Computed values

When Mn₃CdN (space group Pm3̄m, cubic) is calculated with LDA, the magnetization allowing for noncollinear spins is 0.00 T and the energy of the FM state above the lowest magnetic order (collinear or noncollinear) is 82 meV per magnetic atom.
We ran r2SCAN+U on LiMn2FeO4 (space group I-42m) and found that its magnetization allowing for noncollinear spins is 0.32 T and its net moment per magnetic atom from an unconstrained noncollinear calculation is 0.89 μ_B.